DFT results

When BaTiSi3O9 in P-6c2 is calculated with r2SCAN meta-GGA, the Kurtz–Perry effective second-harmonic generation coefficient d<sub>KP</sub> is 0.69 pm/V, the maximum SHG coefficient d for parallel pump and harmonic polarizations is 1.00 pm/V and the Miller's ratio is 0.071 pm/V.
When electrons in K2PdSe2 in Immm is calculated with HSE06 + SOC, the Seebeck coefficient α for a doping density of 1e+18/cm³ at 600 K is -669 uV/K, the Seebeck coefficient α for a doping density of 1e+19/cm³ at 600 K is -471 uV/K, the Seebeck coefficient α for a doping density of 1e+20/cm³ at 600 K is -273 uV/K and the Seebeck coefficient α for a doping density of 1e+21/cm³ at 600 K is -88 uV/K.
We ran r2SCAN and r2SCAN+rVV10 on MgCdZn<sub>2</sub>Te<sub>4</sub> in I-42m, No. 121 and found that its highest LO frequency of the IR-active modes is 286 cm^-1.
When Ba2CaP2 in P21/c is calculated with r2SCAN + SOC, the undoped Seebeck coefficient α at 900 K (scattering rate ∝ DOS) is -948 uV/K.
When BaDy2O4 in Pnma (at 600 K) is calculated with r2SCAN meta-GGA, the a-axis lattice thermal conductivity is 2.3 W/(m·K), the κ<sub>lat</sub> (b axis) is 4.5 W/(m·K) and the lattice thermal conductivity along [001] is 2.1 W/(m·K).
We ran r2SCAN + SOC on negative charge carriers (e⁻) in AgInTe<sub>2</sub> in Pna2<sub>1</sub>, No. 33 (remark: The undoped crystal's own electrons and holes change the coefficient by 10 μV/K or more up to 10¹⁸ per cm³ at 900 K, and the second set's often at heavier doping and lower temperature too. Those values hang on the gap, and on giving electrons and holes the same relaxation time. r2SCAN usually makes a gap too narrow. HSE06 gives these bands a gap of 0.85 eV) and found that its Seebeck coefficient α for a doping density of 1e+18/cm³ at room temperature is -164 uV/K and its Seebeck coefficient α for a doping density of 1e+19/cm³ at room temperature is -54 uV/K.
We ran r2SCAN meta-GGA on PtBaO3 in P6_3mc and found that its energy above the hull (EAH) is 23 meV per atom, its E<sub>coh</sub> per atom is 4.96 eV atom⁻¹, its density ρ is 8.07 g/cm3 and its ΔH<sub>f</sub> (incl. SOC) is -1.730 eV atom⁻¹.
We ran HSE06 + SOC on negative charge carriers (e⁻) in Sc<sub>2</sub>MoO<sub>6</sub> in P4<sub>2</sub>/mnm, No. 136 and found that its maximum power factor divided by relaxation time at room temperature is 9.7 ×10¹⁰ W/(m K² s), its maximum power factor divided by relaxation time at 600 K is 19 ×10¹⁰ W/(m K² s) and its maximum power factor divided by relaxation time at 900 K is 23 ×10¹⁰ W/(m K² s).
When electrons in BaSc2Si3O10 in P21/m is calculated with r2SCAN + SOC (remark: The electrons are so heavy that they may hop rather than move in bands, which the calculation assumes), the Seebeck coefficient α for a doping density of 1e+18/cm³ at 600 K is -852 uV/K, the Seebeck coefficient α for a doping density of 1e+19/cm³ at 600 K is -654 uV/K, the Seebeck coefficient α for a doping density of 1e+20/cm³ at 600 K is -455 uV/K and the Seebeck coefficient α for a doping density of 1e+21/cm³ at 600 K is -256 uV/K.
When Bi<sub>6</sub>MnSe<sub>10</sub> in R-3m, No. 166 is calculated with r2SCAN+rVV10, the average second-order on-site IFC of Bi atoms is 88 N/m, the average second-order on-site IFC of Mn atoms is 50 N/m and the average second-order on-site IFC of Se atoms is 75 N/m.
When Sr3Al2P4 in Pnnm (at 300 K) is calculated with r2SCAN+rVV10, the lattice thermal conductivity along the a axis within a single 100 nm grain is 1.9 W/(m·K), the intragranular κ<sub>lat</sub> along the b axis (grain size 100 nm) is 1.9 W/(m·K) and the lattice thermal conductivity along the c axis within a single 100 nm grain is 4.6 W/(m·K).
When HfNiSi in Pnma, No. 62 is calculated with r2SCAN + SOC (remark: The undoped crystal's own electrons and holes change the coefficient by 10 μV/K or more up to 10²⁰ per cm³ at 300 K, up to 10²¹ at 600 K and up to 10²¹ at 900 K, and the second set's often at heavier doping and lower temperature too. Those values, of which some even have their sign reversed, hang on the overlap, and on giving electrons and holes the same relaxation time. HSE06 gives these bands no gap), the σ<sub>cc</sub>/τ at zero doping and T = 300 K is 22 ×10¹⁸ per Ω m s, the σ<sub>cc</sub>/τ at zero doping and T = 600 K is 28 ×10¹⁸ per Ω m s and the σ<sub>cc</sub>/τ at zero doping and T = 900 K is 38 ×10¹⁸ per Ω m s.